rhombohedral InSiAsS in R3m, carriers: electrons; HSE06; minimum direct CB1–CB2 splitting near the conduction band bottom (HSE06, SOC neglected, up to 5 eV) 0.46 eV